According to RS-DDH, pyrochlore-type lanthanum zirconate ((111)-plane biaxial strain: -1.2%) has a theoretical smallest direct gap of 6.168 eV. At the GGA-PBEsol level, TaNbIr6 (P-6m2) (+1.5% biaxial strain in the (0001) plane) shows a density of states within about 0.2 eV of the Fermi level of 0.370 states/eV per atom, an energy relative to the unstrained cell of 14.43 meV/atom and a mean in-plane stress, positive in tension of 10.18 GPa.